When carbon solute at the Σ3[1$\bar{1}$0](111) symmetrical tilt grain boundary in body-centered cubic tantalum (Γ = 1/0.76 atoms/nm²) is calculated with r2SCAN meta-GGA (remark: this method missed its lab check), the minimum segregation energy over all sites, relative to an interstitial site in bulk Ta (negative if bound) is -0.82 eV.